DFT results

| Compound | Space group | Functional | Result |
|---|---|---|---|
| TiNb<sub>3</sub>C<sub>2</sub>N<sub>2</sub> | #123 | PET-OMat-S (machine-learned potential) | bulk modulus B 279 GPa |
| LiSr2AgO4 | P4/mmm | PET-OMat-S+D3(BJ) (machine-learned potential) | frequency of the lowest Γ-point optical mode (negative values denote imaginary frequencies) 101.7 1/cm; average κ<sub>L</sub> at room temperature 5.392 W m-1 K-1; phonon thermal conductivity κ<sub>ph</sub> in the plane normal to c at room temperature 5.004 W m-1 K-1; c-axis lattice thermal conductivity at room temperature 6.168 W m-1 K-1; lattice thermal conductivity (κ<sub>xx</sub> + κ<sub>yy</sub> + κ<sub>zz</sub>)/3 at room temperature with one isotope per element 5.440 W m-1 K-1 |